Calculated properties

ordered Sc0.6Ga0.4N (R-3m) was studied in DFT-PBE, where its density equals 5.282 g/cm³, its mean distance to the nearest neighbour equals 2.201 Å, its lattice constant a equals 3.153 Å, its lattice constant c equals 37.71 Å and its mean distance from the Ga site to its 6 nearest neighbours equals 2.180 Å. ZnCoO2 (P-6m2) was studied in MACE-MPA-0 (machine-learned potential), where its shear modulus (Hill average) equals 38.84 GPa, its Young's modulus (Hill average) equals 105.0 GPa, its elastic constant C11 equals 197.0 GPa, its elastic constant C12 equals 143.6 GPa, its elastic constant C13 equals 77.79 GPa and its elastic constant C33 equals 130.9 GPa. Within PBE+D3(BJ), ordered W0.5Mo0.5S1.25Se0.75 (P3m1) (+3% biaxial strain in the (0001) plane) is found to have a strain normal to the (0001) plane of -1.067 %. Pb3Si3C2 (P3m1) was studied in PET-OMat-S (machine-learned potential), where its energy of formation equals 0.34 eV/atom. Within SevenNet-l3i5 (machine-learned potential), Cd2SnGeO6 (R3) is found to have a lowest optical phonon at the zone centre (negative if imaginary) of 81.25 cm⁻¹. Within revPBE+D3(BJ), Na3SbS3 (R3c) is found to have a volume of 21.6 Å³/atom. Within PET-MAD-S 1.6 (machine-learned potential), NbTiSi2 (R-3m) is found to have an energy of formation of -0.39 eV/atom. Within DFT-PBEsol, a freestanding sheet of Pt2SnS2Te3Se (+1.2% uniaxial strain along a shortest lattice vector) is found to have a calculated band gap of 1.20 eV. CSi2 (P3m1) was studied in DFT-PBE, where its density of states within about 0.2 eV of the Fermi level equals 0.183 states/eV per atom. Within BLYP, ordered Zr0.2Hf0.8N (R-3m) is found to have a calculated band gap of 0.00 eV. Al2Sc5N7 (C2/m) was studied in MS2 (remark: doubtful), where its mean electron mass equals 0.32 m_e. Measurements on unstrained ZnS (2H, P63mc) find a band gap of 3.91 eV (2 K, gap at Gamma). Within PBEsol+D3(BJ), hexagonal ZnS (-1.2% uniaxial strain along [11-20]) is found to have a calculated smallest direct gap of 2.498 eV.